Relaxed structures from a DFT study of the step N-Hf(NH2)(NEtMe)2* + NH3 → N-Hf(NH2)2(NEtMe)* + HNEtMe (earlier: Hf(NEtMe)4 binds at N-H and loses NEtMe as HNEtMe, then NH3 replaces the grafted group's NEtMe with NH2, releasing HNEtMe) on β-Si3N4(0001) with 6.0 NH2 and 6.0 NH per nm²

They can include metastable forms, forms that only their symmetry keeps from distorting, and reference structures, such as a clean host or a free molecule. Many lattices were held, and may come from another functional. Learned potentials proposed many of the starting structures, and made any amorphous part.

A slab (6 C, 62 H, 1 Hf, 72 N and 45 Si atoms), relaxed in r2SCAN+rVV10 with the first 60 atoms held:
186
Lattice="13.1581 0 0 -6.5791 11.3953 0 0 0 23" pbc="T T F"
H 10.907 0.976 4.75
H 6.859 1.361 4.75
H 1.971 1.461 4.75
H 4.328 4.775 4.75
H 0.28 5.159 4.75
H 8.55 5.26 4.75
H -2.251 8.573 4.75
H 6.859 8.958 4.75
H 1.971 9.058 4.75
H 4.546 1.866 5.11
H -0.657 2.727 5.11
H 9.268 3.005 5.109
H -2.033 5.664 5.11
H 5.922 6.525 5.11
H 2.69 6.803 5.109
H 4.546 9.463 5.11
H -0.657 10.323 5.11
H -3.89 10.602 5.109
N 8.772 0 5.947
Si 10.487 0.212 5.947
Si 7.731 1.378 5.947
Si 1.52 2.207 5.947
N -0.203 2.392 5.947
N 4.609 2.426 5.947
N 8.752 2.779 5.947
N 2.193 3.798 5.947
Si 3.908 4.011 5.947
Si 1.152 5.177 5.947
Si 8.099 6.006 5.947
N -1.97 6.225 5.947
N 6.376 6.19 5.947
N 2.173 6.577 5.947
N -4.386 7.597 5.947
Si -2.672 7.809 5.947
Si 7.731 8.975 5.947
Si 1.52 9.804 5.947
N -0.203 9.989 5.947
N 4.609 10.023 5.947
N -4.406 10.375 5.947
N 4.386 0 7.399
N 10.985 1.02 7.399
N 1.97 1.372 7.399
N 6.782 1.406 7.399
Si 5.059 1.591 7.399
Si -1.152 2.42 7.399
Si 9.251 3.586 7.399
N -2.193 3.798 7.399
N 4.406 4.818 7.399
N 0.203 5.205 7.399
N 8.549 5.171 7.399
Si -1.52 5.39 7.399
Si 5.427 6.218 7.399
Si 2.672 7.384 7.399
N 4.386 7.597 7.399
N -2.173 8.617 7.399
N 1.97 8.969 7.399
N 6.782 9.003 7.399
Si 5.059 9.188 7.399
Si -1.152 10.017 7.399
Si -3.908 11.183 7.399
Si 10.487 0.199 8.84
N -0.22 2.393 8.847
N 4.613 2.411 8.842
N 8.761 2.789 8.848
Si 3.911 3.996 8.85
Si 8.085 6.01 8.85
N -1.961 6.214 8.844
N 6.359 6.186 8.846
N 2.179 6.595 8.85
Si 7.741 8.987 8.849
N -0.221 9.985 8.849
N 4.619 10.013 8.84
N -4.4 10.391 8.845
Si 7.734 1.387 8.851
Si 1.505 2.207 8.853
N 2.19 3.798 8.878
Si 1.16 5.191 8.853
N -4.385 7.598 8.874
Si -2.665 7.799 8.852
Si 1.503 9.801 8.858
N 2.191 11.394 8.878
N 10.978 1.016 10.29
N 1.942 1.375 10.31
N 6.788 1.41 10.297
Si 5.068 1.582 10.302
Si -1.164 2.415 10.306
Si 9.25 3.609 10.299
N 4.4 4.799 10.304
N 0.216 5.218 10.307
N 8.542 5.184 10.304
Si -1.501 5.392 10.304
Si 5.408 6.2 10.305
Si 2.66 7.408 10.316
N -2.171 8.597 10.307
N 1.955 8.983 10.315
N 6.798 9.005 10.3
Si 5.082 9.175 10.29
Si -1.16 10 10.316
Si -3.917 11.197 10.31
N -2.19 3.806 10.397
N 4.384 7.594 10.401
N -2.196 11.389 10.402
Si 10.458 0.209 11.716
N -0.182 2.395 11.705
N 4.539 2.448 11.674
N 8.737 2.735 11.672
N 6.415 6.201 11.687
N -2.013 6.256 11.687
N 2.158 6.54 11.702
N -0.158 9.996 11.703
N 4.583 10.057 11.66
N -4.42 10.323 11.69
Si 7.695 1.382 11.774
Si 1.521 2.204 11.776
Si 3.879 4.021 11.764
Si 1.137 5.171 11.776
Si 8.11 6.011 11.762
Si -2.683 7.827 11.772
Si 7.714 8.958 11.772
Si 1.539 9.796 11.805
N 8.759 0.024 11.921
N 2.173 3.797 11.928
N 8.771 7.594 11.926
H 4.181 9.418 12.346
H 4.127 1.814 12.359
H -0.512 3.072 12.393
H -2.354 5.616 12.4
H 2.905 6.502 12.396
H 6.083 6.889 12.365
H -3.665 10.281 12.377
H -0.498 10.665 12.397
H 9.151 3.1 12.52
N 6.708 1.331 13.172
N 2.088 1.378 13.181
H 5.992 2.041 13.25
N 4.316 4.918 13.168
N 0.133 5.095 13.186
N 8.613 5.165 13.204
N -2.26 8.724 13.18
N 6.731 8.846 13.18
H 1.789 0.424 13.329
N 10.931 0.772 13.31
H 5.287 5.151 13.316
N 2.153 9.19 13.272
H 11.943 0.773 13.426
H -0.466 5.893 13.353
H -1.29 8.948 13.352
H 6.032 9.529 13.44
H 10.612 1.706 13.548
H 8.006 4.407 13.495
H 1.99 8.214 13.49
H 7.262 1.243 14.029
H 2.059 1.915 14.038
H 3.857 4.647 14.027
H 0.652 4.866 14.026
H 8.742 5.795 13.987
H -2.744 8.474 14.031
H 7.206 8.491 13.998
H 4.465 7.508 14.341
Hf 2.893 10.569 14.698
H 0.349 8.631 15.038
H 9.241 1.997 15.175
N 8.855 1.076 15.347
H -0.725 10.842 15.282
C 4.296 7.532 15.421
N 4.692 9.988 15.529
H 3.221 7.618 15.607
H 6.634 10.846 15.651
H 11.864 0.605 15.77
H 4.641 6.581 15.839
H 6.133 8.524 15.928
C 0.397 9.133 16.012
C 5.608 10.992 16.038
H 8.222 1.157 16.135
C 5.047 8.685 16.061
H -1.728 9.612 16.071
C -0.762 10.127 16.11
N 1.71 9.738 16.158
H 0.268 8.352 16.782
H -0.728 10.687 17.048
H 5.676 10.957 17.139
H 4.886 8.668 17.156
C 2.031 10.003 17.548
H 3.053 10.383 17.638
H 1.369 10.755 18.011
H 1.953 9.088 18.158

A slab (6 C, 62 H, 1 Hf, 72 N and 45 Si atoms), relaxed in rev-vdW-DF2 with the first 60 atoms held:
186
Lattice="13.1581 0 0 -6.5791 11.3953 0 0 0 23" pbc="T T F"
H 10.907 0.976 4.75
H 6.859 1.361 4.75
H 1.971 1.461 4.75
H 4.328 4.775 4.75
H 0.28 5.159 4.75
H 8.55 5.26 4.75
H -2.251 8.573 4.75
H 6.859 8.958 4.75
H 1.971 9.058 4.75
H 4.546 1.866 5.11
H -0.657 2.727 5.11
H 9.268 3.005 5.109
H -2.033 5.664 5.11
H 5.922 6.525 5.11
H 2.69 6.803 5.109
H 4.546 9.463 5.11
H -0.657 10.323 5.11
H -3.89 10.602 5.109
N 8.772 0 5.947
Si 10.487 0.212 5.947
Si 7.731 1.378 5.947
Si 1.52 2.207 5.947
N -0.203 2.392 5.947
N 4.609 2.426 5.947
N 8.752 2.779 5.947
N 2.193 3.798 5.947
Si 3.908 4.011 5.947
Si 1.152 5.177 5.947
Si 8.099 6.006 5.947
N -1.97 6.225 5.947
N 6.376 6.19 5.947
N 2.173 6.577 5.947
N -4.386 7.597 5.947
Si -2.672 7.809 5.947
Si 7.731 8.975 5.947
Si 1.52 9.804 5.947
N -0.203 9.989 5.947
N 4.609 10.023 5.947
N -4.406 10.375 5.947
N 4.386 0 7.399
N 10.985 1.02 7.399
N 1.97 1.372 7.399
N 6.782 1.406 7.399
Si 5.059 1.591 7.399
Si -1.152 2.42 7.399
Si 9.251 3.586 7.399
N -2.193 3.798 7.399
N 4.406 4.818 7.399
N 0.203 5.205 7.399
N 8.549 5.171 7.399
Si -1.52 5.39 7.399
Si 5.427 6.218 7.399
Si 2.672 7.384 7.399
N 4.386 7.597 7.399
N -2.173 8.617 7.399
N 1.97 8.969 7.399
N 6.782 9.003 7.399
Si 5.059 9.188 7.399
Si -1.152 10.017 7.399
Si -3.908 11.183 7.399
Si 10.489 0.206 8.856
Si 7.727 1.385 8.867
Si 1.51 2.201 8.87
N -0.219 2.395 8.859
N 4.61 2.41 8.854
N 8.762 2.788 8.859
N 2.19 3.798 8.897
Si 3.913 4.003 8.866
Si 1.153 5.19 8.87
Si 8.089 6.005 8.866
N -1.963 6.213 8.856
N 6.359 6.188 8.858
N 2.18 6.594 8.862
N -4.384 7.598 8.893
Si -2.661 7.806 8.868
Si 7.735 8.986 8.865
Si 1.507 9.795 8.875
N -0.221 9.987 8.862
N 4.617 10.012 8.851
N -4.398 10.389 8.858
N 2.191 11.393 8.897
N 10.983 1.016 10.317
N 1.937 1.37 10.34
N 6.786 1.415 10.327
Si 5.061 1.589 10.329
Si -1.155 2.417 10.332
Si 9.249 3.599 10.323
N 4.405 4.798 10.333
N 0.215 5.224 10.337
N 8.538 5.18 10.333
Si -1.508 5.398 10.329
Si 5.417 6.203 10.331
Si 2.656 7.399 10.343
N -2.165 8.595 10.338
N 1.951 8.98 10.345
N 6.796 9.009 10.328
Si 5.074 9.182 10.315
Si -1.15 10.003 10.344
Si -3.919 11.188 10.337
N -2.19 3.806 10.419
N 4.383 7.594 10.425
N -2.196 11.389 10.428
N 4.537 2.443 11.722
N 8.744 2.735 11.716
N -2.017 6.249 11.734
N 6.409 6.205 11.735
N 4.58 10.053 11.705
N -4.414 10.323 11.739
Si 10.462 0.219 11.759
Si 7.686 1.384 11.819
Si 1.522 2.196 11.821
N -0.188 2.397 11.754
Si 3.883 4.027 11.808
Si 1.127 5.174 11.822
Si 8.11 6.002 11.806
N 2.163 6.545 11.752
Si -2.68 7.832 11.817
Si 7.704 8.958 11.815
N -0.161 10 11.754
Si 1.545 9.788 11.852
N 8.758 0.025 11.97
N 2.171 3.798 11.978
N 8.769 7.592 11.977
H 4.097 1.8 12.399
H -0.514 3.1 12.435
H -2.383 5.595 12.437
H 2.933 6.481 12.435
H 6.087 6.925 12.401
H 4.144 9.407 12.381
H -3.636 10.256 12.414
H -0.492 10.703 12.435
H 9.165 3.116 12.564
N 6.691 1.32 13.225
N 2.109 1.368 13.233
N 4.315 4.944 13.218
N 0.114 5.083 13.241
N -2.262 8.749 13.229
N 6.704 8.83 13.225
H 5.962 2.03 13.301
N 8.622 5.151 13.26
N 2.178 9.185 13.328
H 1.823 0.399 13.373
N 10.941 0.783 13.367
H 5.296 5.187 13.352
H -0.502 5.881 13.406
H -1.283 8.986 13.386
H 11.962 0.791 13.475
H 2.027 8.195 13.542
H 5.999 9.526 13.473
H 10.618 1.728 13.6
H 8.002 4.394 13.561
H 8.753 5.795 14.043
H 7.258 1.24 14.088
H 2.063 1.907 14.099
H 3.872 4.645 14.087
H 0.644 4.861 14.087
H -2.733 8.477 14.092
H 7.197 8.504 14.058
H 4.426 7.486 14.499
Hf 2.902 10.577 14.769
H 0.323 8.703 15.056
H 9.25 2.018 15.221
N 8.848 1.094 15.401
H -0.766 10.907 15.434
C 4.284 7.54 15.59
N 4.695 10.008 15.643
H 11.867 0.641 15.844
H 3.206 7.64 15.801
H 6.647 10.869 15.762
H 4.636 6.591 16.028
H 6.152 8.536 16.02
C 0.378 9.157 16.062
C 5.61 11.026 16.14
H 8.229 1.186 16.21
C 5.062 8.707 16.185
H -1.758 9.616 16.169
N 1.697 9.754 16.229
C -0.789 10.141 16.227
H 0.257 8.327 16.797
H -0.751 10.651 17.203
H 4.938 8.71 17.293
H 5.669 11.014 17.251
C 2.016 9.989 17.628
H 3.056 10.338 17.733
H 1.367 10.759 18.102
H 1.902 9.06 18.228

A slab (6 C, 62 H, 1 Hf, 72 N and 45 Si atoms), relaxed in PBEsol with the first 60 atoms held:
186
Lattice="13.1581 0 0 -6.5791 11.3953 0 0 0 23" pbc="T T F"
H 10.907 0.976 4.75
H 6.859 1.361 4.75
H 1.971 1.461 4.75
H 4.328 4.775 4.75
H 0.28 5.159 4.75
H 8.55 5.26 4.75
H -2.251 8.573 4.75
H 6.859 8.958 4.75
H 1.971 9.058 4.75
H 4.546 1.866 5.11
H -0.657 2.727 5.11
H 9.268 3.005 5.109
H -2.033 5.664 5.11
H 5.922 6.525 5.11
H 2.69 6.803 5.109
H 4.546 9.463 5.11
H -0.657 10.323 5.11
H -3.89 10.602 5.109
N 8.772 0 5.947
Si 10.487 0.212 5.947
Si 7.731 1.378 5.947
Si 1.52 2.207 5.947
N -0.203 2.392 5.947
N 4.609 2.426 5.947
N 8.752 2.779 5.947
N 2.193 3.798 5.947
Si 3.908 4.011 5.947
Si 1.152 5.177 5.947
Si 8.099 6.006 5.947
N -1.97 6.225 5.947
N 6.376 6.19 5.947
N 2.173 6.577 5.947
N -4.386 7.597 5.947
Si -2.672 7.809 5.947
Si 7.731 8.975 5.947
Si 1.52 9.804 5.947
N -0.203 9.989 5.947
N 4.609 10.023 5.947
N -4.406 10.375 5.947
N 4.386 0 7.399
N 10.985 1.02 7.399
N 1.97 1.372 7.399
N 6.782 1.406 7.399
Si 5.059 1.591 7.399
Si -1.152 2.42 7.399
Si 9.251 3.586 7.399
N -2.193 3.798 7.399
N 4.406 4.818 7.399
N 0.203 5.205 7.399
N 8.549 5.171 7.399
Si -1.52 5.39 7.399
Si 5.427 6.218 7.399
Si 2.672 7.384 7.399
N 4.386 7.597 7.399
N -2.173 8.617 7.399
N 1.97 8.969 7.399
N 6.782 9.003 7.399
Si 5.059 9.188 7.399
Si -1.152 10.017 7.399
Si -3.908 11.183 7.399
N 4.607 2.411 8.85
N -1.966 6.215 8.85
N 4.615 10.014 8.845
Si 10.489 0.207 8.852
Si 7.727 1.382 8.861
Si 1.51 2.202 8.864
N -0.218 2.397 8.854
N 8.761 2.783 8.853
N 2.19 3.798 8.896
Si 3.911 4.003 8.86
Si 1.153 5.189 8.863
Si 8.091 6.008 8.858
N 6.362 6.191 8.852
N 2.18 6.591 8.856
N -4.383 7.6 8.893
Si -2.661 7.807 8.862
Si 7.735 8.986 8.858
Si 1.509 9.796 8.869
N -0.219 9.989 8.855
N -4.397 10.386 8.852
N 2.191 11.392 8.896
N 10.989 1.02 10.307
N 1.935 1.362 10.326
N 6.781 1.415 10.313
Si 5.056 1.59 10.323
Si -1.152 2.422 10.326
Si 9.251 3.595 10.31
N 4.412 4.801 10.319
N 0.209 5.231 10.323
N 8.538 5.176 10.317
Si -1.513 5.397 10.318
Si 5.418 6.209 10.319
Si 2.658 7.392 10.336
N -2.154 8.596 10.326
N 1.948 8.971 10.334
N 6.791 9.013 10.315
Si 5.069 9.182 10.305
Si -1.146 10.01 10.335
Si -3.916 11.183 10.329
N -2.191 3.807 10.41
N 4.382 7.595 10.415
N -2.196 11.39 10.421
Si 10.459 0.222 11.742
N -0.185 2.41 11.745
N 4.528 2.442 11.716
N 8.744 2.73 11.699
N -2.038 6.24 11.724
N 6.412 6.223 11.722
N 2.172 6.534 11.742
N -0.155 10.019 11.743
N 4.566 10.051 11.692
N -4.398 10.306 11.728
Si 7.687 1.38 11.797
Si 1.524 2.2 11.798
Si 3.879 4.031 11.787
Si 1.128 5.169 11.799
Si 8.11 6.003 11.78
Si -2.685 7.832 11.794
Si 7.706 8.952 11.792
Si 1.549 9.792 11.83
N 8.759 0.024 11.95
N 2.172 3.798 11.963
N 8.769 7.589 11.968
H 4.068 9.412 12.34
H 4.017 1.806 12.359
H -0.475 3.163 12.396
H -2.486 5.581 12.378
H 2.97 6.411 12.393
H 6.132 7.002 12.353
H -3.587 10.168 12.364
H -0.44 10.785 12.386
H 9.123 3.154 12.55
H 1.915 0.345 13.214
N 2.138 1.344 13.171
N 6.682 1.3 13.185
H 5.918 1.979 13.222
N 4.321 4.984 13.161
N 0.082 5.065 13.182
N 8.626 5.137 13.219
H 5.298 5.289 13.199
N -2.252 8.783 13.168
N 6.677 8.82 13.176
H -1.275 9.089 13.221
N 10.925 0.789 13.346
H -0.604 5.822 13.252
N 2.193 9.182 13.297
H 5.94 9.507 13.355
H 11.947 0.83 13.452
H 7.985 4.392 13.512
H 2.066 8.182 13.482
H 10.574 1.728 13.563
H 8.753 5.78 14.005
H 7.153 8.556 14.04
H 7.244 1.235 14.059
H 2.042 1.812 14.072
H 3.968 4.668 14.064
H 0.583 4.934 14.062
H -2.628 8.495 14.071
H 4.432 7.489 14.55
Hf 2.9 10.578 14.728
H 0.308 8.789 15.005
H 9.196 2.003 15.169
N 8.787 1.078 15.323
C 4.302 7.592 15.642
N 4.677 10.051 15.634
H -0.764 10.964 15.578
H 6.6 10.963 15.737
H 11.785 0.697 15.814
H 3.225 7.715 15.856
H 6.173 8.619 15.978
C 0.393 9.179 16.037
H 4.647 6.657 16.116
C 5.558 11.092 16.117
H 8.199 1.141 16.159
C 5.083 8.773 16.178
H -1.737 9.613 16.226
N 1.71 9.765 16.194
C -0.766 10.135 16.307
H 0.302 8.302 16.723
H 5.623 11.091 17.229
H 5.005 8.798 17.293
H -0.712 10.565 17.323
C 2.035 9.996 17.583
H 3.093 10.3 17.686
H 1.422 10.799 18.055
H 1.878 9.077 18.194

A slab (3 C, 56 H, 1 Hf, 72 N and 45 Si atoms), relaxed in r2SCAN+rVV10 with the first 60 atoms held:
177
Lattice="13.1581 0 0 -6.5791 11.3953 0 0 0 22" pbc="T T F"
H 10.907 0.976 4.75
H 6.859 1.361 4.75
H 1.971 1.461 4.75
H 4.328 4.775 4.75
H 0.28 5.159 4.75
H 8.55 5.26 4.75
H -2.251 8.573 4.75
H 6.859 8.958 4.75
H 1.971 9.058 4.75
H 4.546 1.866 5.11
H -0.657 2.727 5.11
H 9.268 3.005 5.109
H -2.033 5.664 5.11
H 5.922 6.525 5.11
H 2.69 6.803 5.109
H 4.546 9.463 5.11
H -0.657 10.323 5.11
H -3.89 10.602 5.109
N 8.772 0 5.947
Si 10.487 0.212 5.947
Si 7.731 1.378 5.947
Si 1.52 2.207 5.947
N -0.203 2.392 5.947
N 4.609 2.426 5.947
N 8.752 2.779 5.947
N 2.193 3.798 5.947
Si 3.908 4.011 5.947
Si 1.152 5.177 5.947
Si 8.099 6.006 5.947
N -1.97 6.225 5.947
N 6.376 6.19 5.947
N 2.173 6.577 5.947
N -4.386 7.597 5.947
Si -2.672 7.809 5.947
Si 7.731 8.975 5.947
Si 1.52 9.804 5.947
N -0.203 9.989 5.947
N 4.609 10.023 5.947
N -4.406 10.375 5.947
N 4.386 0 7.399
N 10.985 1.02 7.399
N 1.97 1.372 7.399
N 6.782 1.406 7.399
Si 5.059 1.591 7.399
Si -1.152 2.42 7.399
Si 9.251 3.586 7.399
N -2.193 3.798 7.399
N 4.406 4.818 7.399
N 0.203 5.205 7.399
N 8.549 5.171 7.399
Si -1.52 5.39 7.399
Si 5.427 6.218 7.399
Si 2.672 7.384 7.399
N 4.386 7.597 7.399
N -2.173 8.617 7.399
N 1.97 8.969 7.399
N 6.782 9.003 7.399
Si 5.059 9.188 7.399
Si -1.152 10.017 7.399
Si -3.908 11.183 7.399
Si 10.487 0.199 8.841
N -0.221 2.392 8.847
N 4.612 2.411 8.841
N 8.761 2.789 8.848
Si 3.91 3.997 8.85
Si 8.085 6.01 8.85
N -1.961 6.213 8.844
N 6.358 6.186 8.846
Si 7.742 8.987 8.849
N -0.221 9.985 8.848
N 4.619 10.012 8.84
N -4.4 10.391 8.845
Si 7.735 1.387 8.85
Si 1.505 2.207 8.853
N 2.19 3.798 8.878
Si 1.16 5.191 8.853
N 2.178 6.596 8.85
N -4.385 7.598 8.875
Si -2.664 7.799 8.852
Si 1.504 9.801 8.86
N 2.192 11.394 8.877
N 10.98 1.013 10.293
N 1.942 1.375 10.31
N 6.787 1.413 10.295
Si 5.068 1.583 10.301
Si -1.164 2.413 10.307
Si 9.25 3.608 10.299
N 4.4 4.799 10.304
N 0.216 5.217 10.307
N 8.542 5.184 10.304
Si -1.501 5.39 10.304
Si 5.408 6.199 10.305
Si 2.658 7.409 10.317
N -2.171 8.597 10.308
N 1.955 8.984 10.319
N 6.798 9.005 10.3
Si 5.082 9.173 10.289
Si -1.16 10.001 10.315
Si -3.916 11.198 10.309
N -2.191 3.804 10.398
N 4.383 7.593 10.401
N -2.196 11.39 10.4
Si 10.456 0.205 11.718
N -0.182 2.394 11.706
N 4.539 2.449 11.673
N 8.734 2.737 11.673
N 6.416 6.202 11.686
N -2.014 6.255 11.687
N 2.155 6.542 11.703
N -0.16 9.997 11.702
N 4.58 10.051 11.661
N -4.416 10.322 11.688
Si 7.694 1.381 11.772
Si 1.521 2.204 11.776
Si 3.878 4.021 11.765
Si 1.136 5.171 11.776
Si 8.11 6.011 11.762
Si -2.682 7.826 11.773
Si 7.717 8.958 11.771
Si 1.537 9.8 11.81
N 8.758 0.026 11.907
N 2.172 3.798 11.929
N 8.773 7.594 11.929
H 4.18 9.41 12.346
H 4.131 1.814 12.36
H -0.514 3.07 12.395
H -2.358 5.614 12.398
H 2.895 6.514 12.404
H 6.082 6.888 12.365
H -3.663 10.284 12.376
H -0.501 10.666 12.394
H 9.165 3.089 12.518
N 6.703 1.323 13.166
N 2.087 1.377 13.182
N 4.316 4.916 13.169
N 0.133 5.093 13.187
N 8.612 5.165 13.205
N -2.252 8.72 13.183
N 6.737 8.853 13.179
H 1.786 0.424 13.329
N 10.933 0.752 13.319
H 5.994 2.037 13.257
H 5.287 5.148 13.319
H -1.278 8.934 13.345
N 2.136 9.202 13.288
H 11.945 0.749 13.431
H -0.469 5.889 13.352
H 6.039 9.539 13.436
H 8.01 4.399 13.485
H 1.946 8.234 13.524
H 10.62 1.684 13.571
H 7.241 1.194 14.026
H 2.053 1.915 14.038
H 3.856 4.647 14.027
H 0.652 4.865 14.026
H 8.724 5.795 13.991
H -2.728 8.455 14.033
H 7.209 8.499 13.999
H 4.587 7.532 14.3
Hf 2.916 10.538 14.739
H 9.173 1.973 15.102
N 8.852 1.043 15.341
C 4.407 7.517 15.378
H 3.329 7.557 15.553
N 4.722 9.981 15.554
H 6.644 10.881 15.658
H 11.851 0.607 15.815
H 4.783 6.567 15.769
H 6.201 8.553 15.944
C 5.108 8.676 16.061
H 0.867 9.314 16.105
C 5.623 10.998 16.065
H 8.252 1.123 16.153
N 1.819 9.642 16.212
H 4.928 8.627 17.151
H 2.06 9.608 17.195
H 5.709 10.95 17.163

A slab (3 C, 56 H, 1 Hf, 72 N and 45 Si atoms), relaxed in rev-vdW-DF2 with the first 60 atoms held:
177
Lattice="13.1581 0 0 -6.5791 11.3953 0 0 0 22" pbc="T T F"
H 10.907 0.976 4.75
H 6.859 1.361 4.75
H 1.971 1.461 4.75
H 4.328 4.775 4.75
H 0.28 5.159 4.75
H 8.55 5.26 4.75
H -2.251 8.573 4.75
H 6.859 8.958 4.75
H 1.971 9.058 4.75
H 4.546 1.866 5.11
H -0.657 2.727 5.11
H 9.268 3.005 5.109
H -2.033 5.664 5.11
H 5.922 6.525 5.11
H 2.69 6.803 5.109
H 4.546 9.463 5.11
H -0.657 10.323 5.11
H -3.89 10.602 5.109
N 8.772 0 5.947
Si 10.487 0.212 5.947
Si 7.731 1.378 5.947
Si 1.52 2.207 5.947
N -0.203 2.392 5.947
N 4.609 2.426 5.947
N 8.752 2.779 5.947
N 2.193 3.798 5.947
Si 3.908 4.011 5.947
Si 1.152 5.177 5.947
Si 8.099 6.006 5.947
N -1.97 6.225 5.947
N 6.376 6.19 5.947
N 2.173 6.577 5.947
N -4.386 7.597 5.947
Si -2.672 7.809 5.947
Si 7.731 8.975 5.947
Si 1.52 9.804 5.947
N -0.203 9.989 5.947
N 4.609 10.023 5.947
N -4.406 10.375 5.947
N 4.386 0 7.399
N 10.985 1.02 7.399
N 1.97 1.372 7.399
N 6.782 1.406 7.399
Si 5.059 1.591 7.399
Si -1.152 2.42 7.399
Si 9.251 3.586 7.399
N -2.193 3.798 7.399
N 4.406 4.818 7.399
N 0.203 5.205 7.399
N 8.549 5.171 7.399
Si -1.52 5.39 7.399
Si 5.427 6.218 7.399
Si 2.672 7.384 7.399
N 4.386 7.597 7.399
N -2.173 8.617 7.399
N 1.97 8.969 7.399
N 6.782 9.003 7.399
Si 5.059 9.188 7.399
Si -1.152 10.017 7.399
Si -3.908 11.183 7.399
Si 10.49 0.206 8.857
Si 7.728 1.385 8.866
Si 1.509 2.201 8.869
N -0.22 2.395 8.86
N 4.609 2.41 8.854
N 8.762 2.788 8.859
N 2.19 3.798 8.896
Si 3.913 4.003 8.865
Si 1.153 5.19 8.869
Si 8.089 6.005 8.865
N -1.963 6.213 8.856
N 6.359 6.188 8.858
N 2.179 6.594 8.862
N -4.384 7.598 8.893
Si -2.661 7.806 8.868
Si 7.735 8.986 8.864
Si 1.508 9.795 8.876
N -0.221 9.986 8.861
N 4.617 10.012 8.852
N -4.398 10.389 8.857
N 2.191 11.393 8.895
N 10.985 1.012 10.32
N 1.937 1.37 10.339
N 6.786 1.418 10.324
Si 5.062 1.589 10.327
Si -1.155 2.415 10.334
Si 9.248 3.599 10.322
N 4.405 4.797 10.333
N 0.214 5.223 10.336
N 8.539 5.181 10.332
Si -1.508 5.397 10.329
Si 5.417 6.202 10.33
Si 2.655 7.399 10.343
N -2.164 8.595 10.339
N 1.95 8.98 10.348
N 6.797 9.01 10.328
Si 5.075 9.18 10.315
Si -1.149 10.003 10.343
Si -3.917 11.188 10.335
N -2.19 3.805 10.42
N 4.383 7.593 10.424
N -2.195 11.389 10.425
N 4.536 2.443 11.72
N 8.741 2.737 11.716
N -2.016 6.247 11.735
N 6.411 6.207 11.733
N 4.578 10.047 11.707
N -4.41 10.323 11.737
Si 10.46 0.213 11.762
Si 7.686 1.382 11.817
Si 1.522 2.196 11.82
N -0.189 2.395 11.756
Si 3.882 4.026 11.807
Si 1.128 5.173 11.82
Si 8.112 6.003 11.804
N 2.16 6.545 11.752
Si -2.677 7.831 11.818
Si 7.709 8.959 11.813
N -0.163 10 11.753
Si 1.542 9.792 11.856
N 8.757 0.025 11.956
N 2.171 3.797 11.976
N 8.772 7.592 11.978
H 4.099 1.799 12.398
H -0.513 3.1 12.436
H -2.389 5.593 12.434
H 2.928 6.488 12.439
H 6.089 6.928 12.399
H 4.141 9.399 12.38
H -3.633 10.259 12.414
H -0.493 10.706 12.432
H 9.181 3.105 12.561
N 6.688 1.31 13.219
N 2.109 1.368 13.232
N 4.314 4.942 13.216
N 0.113 5.078 13.239
N -2.254 8.743 13.234
N 6.712 8.837 13.224
H 5.963 2.022 13.308
N 8.623 5.151 13.258
N 2.162 9.192 13.341
H 1.82 0.399 13.372
N 10.938 0.763 13.377
H 5.295 5.186 13.351
H -0.506 5.874 13.401
H -1.272 8.976 13.385
H 11.96 0.775 13.483
H 8.007 4.387 13.549
H 6.008 9.535 13.469
H 10.615 1.705 13.621
H 1.985 8.209 13.566
H 8.737 5.795 14.045
H 7.237 1.186 14.086
H 2.058 1.908 14.097
H 3.87 4.645 14.085
H 0.645 4.861 14.084
H -2.721 8.458 14.095
H 7.204 8.511 14.056
H 4.582 7.508 14.425
Hf 2.923 10.535 14.809
H 9.18 1.98 15.175
N 8.836 1.046 15.403
C 4.416 7.511 15.514
H 3.332 7.549 15.705
N 4.728 9.991 15.659
H 6.655 10.901 15.785
H 11.845 0.634 15.898
H 4.806 6.562 15.92
H 6.227 8.565 16.039
H 8.246 1.124 16.233
C 5.126 8.687 16.171
H 0.841 9.32 16.16
C 5.618 11.023 16.173
N 1.806 9.636 16.276
H 4.964 8.65 17.274
H 2.043 9.596 17.269
H 5.683 10.99 17.282
